SnRh₃ (111) in Pm3̄m (9.0 Å film) was studied in WC (remark: doubtful: it includes the strain energy of another functional's geometry), where its surface energy equals 1.53 J/m2.
Within r²SCAN, a neutral Ga monovacancy (V_Ga) (10-fold site) in Al₂Ga₃Y in P3̄m1 (36-atom cell) (remark: doubtful) is found to have a density of states within about 0.4 eV of the Fermi level of 0.357 states/eV per atom.
Within r2SCAN+D3(BJ), AlGaTe2 in Cm is found to have a bulk modulus of 25 GPa.
Within r2SCAN+SOC, In₇P₅As₂ in P1 is found to have a theoretical widest gap near the Fermi level of 0.679 eV and a theoretical gap between filled and empty levels of 0.679 eV.
Within HSE, Ta2Mo in P-3m1 is found to have a density of states within about 0.4 eV of the Fermi level of 0.800 states/eV per atom.
Within LDA, a Zn-on-Ga substitution (Zn_Ga) (site 6 of 8) in Ga₈P₇As in P3m1 (1 in 24) is found to have a substitution energy of 0.69 eV.
Ti4MoAl3 in P4/mmm was studied in r²SCAN, where its density of states within about 0.4 eV of the Fermi level equals 0.773 states/eV per atom.
V6CrMo4In in Imm2 was studied in HSE, where its volume equals 14.2 Å³/atom.
A neutral Cd monovacancy (V_Cd) (site 5 of 8) in Cd₄SSe₂Te in R3m (48-atom cell, from the pure elements) was studied in MS0 (remark: doubtful: it includes the strain energy of another functional's geometry), where its defect formation energy equals 3.61 eV.
RuCo2Ni in P4/mmm was studied in r²SCAN, where its density of states within about 0.4 eV of the Fermi level equals 0.873 states/eV per atom, its spin polarisation near the Fermi level equals -28.98 % and its largest spin moment on one atom equals 2.012 μB.
Within LDA, a neutral Te antisite on the S site (Te_S) (site 5 of 5) in Mo₄S₅Te₃ in Pm (24-atom cell, from the pure elements) (remark: doubtful: it includes the strain energy of another functional's geometry) is found to have a defect formation energy of 1.06 eV.
Within r²SCAN, a neutral Sb antisite on the Te site (Sb_Te) (4-fold site) in a sheet of Sb₂Te₅ (35-atom cell) is found to have a largest spin moment on one atom of 0.085 μB.
Within r2SCAN-L, a Ga-on-B substitution (Ga_B) (site 1 of 3) in omega-WB₂ (3.12% Ga) is found to have a density of states within about 0.4 eV of the Fermi level of 0.279 states/eV per atom.
Mg2La8Ag4ZnCu in P2/m was studied in r²SCAN, where its volume equals 28.0 Å³/atom.
A neutral Bi monovacancy (V_Bi) (5-fold site) in Bi₃GaHf₂ in P4̄m2 (24-atom cell, from the pure elements) was studied in BLYP (remark: doubtful: it includes the strain energy of another functional's geometry), where its defect formation energy equals 1.45 eV.
The (100) surface of Ni3Cu2Ga in Cmmm (5.5 Å film) was studied in r²SCAN, where its work function equals 4.88 eV.
TiWTa₂C₄ in I4̄m2 was studied in PET-MAD-S 1.6 (machine-learned potential), where its elastic constant C44 equals 109.3 GPa, its Poisson's ratio (Hill average) equals 0.251, its longitudinal speed of sound in a polycrystal equals 6.213 km/s, its transverse speed of sound in a polycrystal equals 3.582 km/s and its elastic Debye temperature equals 538.2 K.
Within GGA-PBEsol, InSbNb₂O₈ in C2 is found to have an energy of formation of -2.21 eV/atom.
RbHS (010) in P2₁/m (5.0 Å film) was studied in evGW0@r2SCAN (remark: doubtful), where its theoretical smallest direct gap equals 6.745 eV.
Within r2SCAN-L, a neutral Nb-on-Ru antisite in NbRuFePt in Pmmm (32-atom cell) is found to have a density of states within about 0.4 eV of the Fermi level of 0.742 states/eV per atom, a spin polarisation near the Fermi level of -19.26 %, a net spin moment of the cell of 17.73 μB and a largest spin moment on one atom of 2.471 μB.
Ti₄SbN₂S (112̄0) in P6̄m2 (6.4 Å film) was studied in HSE (remark: doubtful: it includes the strain energy of another functional's geometry), where its surface energy equals 1.55 J/m2.
MgZn2HgSeTe3 in Pm was studied in PBEsol+D3(BJ), where its mean electron mass equals 0.07 m_e.
Within HSE, a neutral Ni monovacancy (V_Ni) (15-fold site) in Ni₂B in Pnma (24-atom cell, Ni-rich) (remark: doubtful: it includes the strain energy of another functional's geometry) is found to have a defect formation energy of 1.58 eV.
Within HSE, In₆PSb₅ (100) in C2 (13.6 Å film) is found to have a theoretical smallest direct gap of 1.025 eV.